An inhibitor layer of acetylacetone (enol) (bound by Hacac → C5H7O2* + H*, opening a bond of the surface) on amorphous SiO2 with 4.1 OH/nm² (1.45 nm² cell) was studied in ωB97M-V//r²SCAN+rVV10 (remark: r2SCAN+rVV10 missed its lab check on layers' densities and losses; one more molecule would fit; one patch of a glass that a learned potential made; the slab has a lower form; this layer may not form), where its saturation uptake per unit area, until sites run out or further molecules gain over 0.7 eV less than the first equals 0.7 molecules per nm².